First-principles data

When the reaction O(surface) + Cl2(g) → 2 Cl(surface) + 1/2 O2(g) on low-quartz SiO2(0001), initially bare with surface Si-O-Si linkages, after 0.7 O per square nanometer are each substituted with 2 Cl (lateral cell area of 1.44 nm²) is calculated with RPBE//r2SCAN+rVV10 (remark: not checked against measurements; a rebuilt layer, which a real surface needn't reach), the coverage-averaged reaction energy, 0 → this coverage is -0.10 eV.
We ran RPBE//r2SCAN+rVV10 on the reaction Br(g) → Br(surface) on initially bare Nb(110), after adsorbing 6.5 Br per nm² (0.92 nm² cell) (remark: r2SCAN+rVV10 missed its lab check) and found that its coverage-averaged reaction energy, 0 → this coverage is -3.67 eV.
When the reaction HF(g) → HF(surface, split or whole) on hydroxylated monoclinic ZrO2 (001) surface with 7.5 bridging OH/nm², after uptake of 3.7 HF/nm² (lateral cell area of 1.07 nm²) is calculated with HSE06//r2SCAN+rVV10 (remark: not checked against measurements), the coverage-averaged reaction energy, 0 → this coverage is -1.26 eV and the mean differential reaction energy over the coverage step from 1.9 per nm² to this coverage is -1.19 eV.
When the reaction NH2(surface) + 1/2 Br2(g) → Br(surface) + 1/2 N2(g) + H2(g) on Br-exchanged β-Si3N4(10-10) (initially 4.5 NH2 and 4.5 NH per nm², 3.0 NH2 per nm² replaced by Br) (lateral cell area of 1.32 nm²) is calculated with HSE06//r2SCAN+rVV10 (remark: not checked against measurements), the coverage-averaged reaction energy, 0 → this coverage is 0.53 eV.
When the reaction HBr(g) → HBr(surface, split or whole) on adatom–rest-atom Si(111)(2×2) dosed from the pristine state to 3.9 adsorbed HBr per nm² (lateral cell area of 1.53 nm²) is calculated with r2SCAN+rVV10 (remark: this method missed its lab check on metals; a rebuilt layer, which a real surface needn't reach), the coverage-averaged reaction energy, 0 → this coverage is -2.81 eV and the mean differential reaction energy over the coverage step from 2.0 per nm² to this coverage is -2.65 eV.
We ran RPBE//r2SCAN+rVV10 on the reaction H(surface) + 1/2 Br2(g) → Br(surface) + 1/2 H2(g) on diamond(100)-(2×1), with one H on each dimer atom, after replacing 4.0 H per nm² by Br (lateral cell area of 1.01 nm²) (remark: r2SCAN+rVV10 missed its lab check on metals) and found that its coverage-averaged reaction energy, 0 → this coverage is 0.50 eV.
When the reaction OH(surface) + HF(g) → F(surface) + H2O(g) on rearranged OH-terminated amorphous Al2O3 with 1.8 OH/nm² replaced by F (lateral cell area of 1.11 nm²) is calculated with r2SCAN+rVV10 (remark: not checked against measurements; a lower structure may exist; one patch of a glass that a learned potential made), the mean differential reaction energy over the coverage step from 0.9 per nm² to this coverage is -0.36 eV.
When the reaction HBr(g) → HBr(surface, split or whole) on pristine hexagonal-phase La2O3(0001) slab after HBr adsorption at 3.3 per nm² (lateral cell area of 1.20 nm²) is calculated with r2SCAN+rVV10 (remark: not checked against measurements; a rebuilt layer, which a real surface needn't reach), the coverage-averaged reaction energy, 0 → this coverage is -2.47 eV and the mean differential reaction energy over the coverage step from 1.7 per nm² to this coverage is -2.72 eV.
When the reaction HF(g) → F(surface) + 1/2 H2(g) on F/Rh(111) with 12.1 F atoms nm⁻² adsorbed on the originally clean surface (lateral cell area of 0.75 nm²) is calculated with r2SCAN+rVV10 (remark: this method missed its lab check; a rebuilt layer, which a real surface needn't reach; r2SCAN+rVV10's magnetism here may be an artefact), the coverage-averaged reaction energy, 0 → this coverage is 0.22 eV.